Crystal & Space group & Case & Theory & Remark & Result \\
\hline
YAgSn & P63mc & (10-12) surface, ending in half a plane of Ag over Sn and 2 Y & r2SCAN meta-GGA & - & work function 3.62 eV \\
double perovskite La$_2$MgO$_6$Pt & - & $\mathrm{F_{O}}$, 4e site (0.34, 0.21, 0.04) & r2SCAN with HSE06 band edges & - & unpaired electrons (charge +1) 0.00; unpaired electrons (charge 0) 1; unpaired electrons (charge -1) 0.00 \\
β-As$_2$Te$_3$ & - & (01-111) surface plane, outermost layer Te, subsurface As & r2SCAN+rVV10 & - & surface energy 0.29 J/m² \\
C$_{19}$H$_{20}$O & Cmc2$_1$ & $\mathrm{Cl_{O}}$ & r2SCAN+rVV10 with HSE06 band edges & - & unpaired electrons (charge +1) 0.00; unpaired electrons (charge 0) 1; unpaired electrons (charge -1) 0.00 \\
Mg$_2$O$_8$Sn$_3$ & P6$_3$mc & (21-30) surface plane, outermost layer O, subsurface a half-occupied layer of O and Sn$_2$O$_2$ & r2SCAN meta-GGA & - & surface energy 1.66 J/m² \\
CaPdP2O7 & Imma & (001) surface, ending in half a plane of Pd over 2 O, from the bulk band edges & r2SCAN meta-GGA & - & electron affinity 5.42 eV \\
AcSF & P4/nmm & interstitial Ac & r2SCAN with HSE06 band edges & further charges may be stable & zero phonon line (hole capture at charge +2) 2.59 eV; relaxation energy (hole capture at charge +2) 0.67 eV; mean phonon energy (hole capture at charge +2) 30 meV; classical barrier to nonradiative capture (hole capture at charge +2) 1.38 eV; emission peak if radiative (hole capture at charge +2) 1.92 eV; emission width at 300 K (hole capture at charge +2) 0.46 eV \\
B-Ta2O5 & C2/c & interstitial Pd & HSE06 hybrid DFT & further charges may be stable & transition level above valence band (+4/+3) 1.76 eV; transition level below conduction band (+4/+3) 2.94 eV; transition level above valence band (+3/+2) 2.01 eV; transition level below conduction band (+3/+2) 2.69 eV; transition level above valence band (+2/+1) 2.62 eV; transition level below conduction band (+2/+1) 2.08 eV \\
double perovskite Ca$_2$FeO$_6$Re & - & (10-1) surface plane, outermost layer a half-occupied layer of O, subsurface a half-occupied layer of O, O, Ca$_2$FeRe, O, 2 O, 2 O and O & r2SCAN meta-GGA & - & tensile surface stress averaged over directions 0.5 N/m \\
GaIn$_7$O$_{12}$ & C2/c & (110) surface plane, outermost layer InO$_2$, subsurface In$_2$O$_2$ and, on the other side, outermost layer In, subsurface 3 O & r2SCAN meta-GGA & - & mean surface energy 1.31 J/m²; filled surface states above valence top 0.35 eV; mean tensile surface stress averaged over directions 1.9 N/m \\
AgLuSn & P-62m & (10-10) surface plane, outermost layer Ag, subsurface Sn & r2SCAN meta-GGA & - & work function 4.32 eV \\
KS$_2$Sm & R-3m & (10-11) surface plane, outermost layer a half-occupied layer of K, subsurface S & r2SCAN+rVV10 & 4f levels left out & filled surface states above valence top 0.19 eV; tensile surface stress averaged over directions 0.3 N/m \\
alpha-N$_4$Si$_3$ & - & $\mathrm{N_{Si}}$, Wyckoff site 6c, atomic coordinates 0.08, 0.51, 0 & r2SCAN with HSE06 band edges & further charges may be stable & transition level above valence band (-2/-3) 4.18 eV; transition level below conduction band (-2/-3) 1.95 eV \\
Sr2Sn & Pnma & interstitial Sr & HSE06 hybrid DFT & further charges may be stable & transition level above valence band (+2/+1) 0.56 eV; transition level below conduction band (+2/+1) 0.03 eV; transition level above valence band (+1/0) 0.59 eV; transition level below conduction band (+1/0) 0.00 eV \\
rutile GeO$_2$ & P4$_2$/mnm & $\mathrm{N_{O}}$-$\mathrm{Vac_{O}}$ & r2SCAN meta-GGA & - & metastable transition level above valence band (+3/+2) -1.17 eV; metastable transition level above valence band (+1/0) 2.42 eV; metastable transition level above valence band (0/-1) 1.89 eV \\
trigonal copper scandium sulfide (CuScS$_2$) & P3m1, no. 156 & Nd atom occupying a Cu lattice site, at the chemical potential limit most favorable to the defect & r2SCAN with HSE06 band edges & further charges may be stable & formation energy with Fermi level in mid gap 2.94 eV \\